Calculated properties

1. Br9Cs3Mn2Sn (space group P-3m1): r2SCAN + spin-orbit coupling MAE per unit volume -0.0007 MJ/m³, magnetocrystalline anisotropy (MCA) -0.0011 meV per magnetic atom
2. CoPdSi2Y (space group I-4m2): r2SCAN + spin-orbit coupling MAE per unit volume 0.22 MJ/m³, magnetocrystalline anisotropy (MCA) 0.11 meV per magnetic atom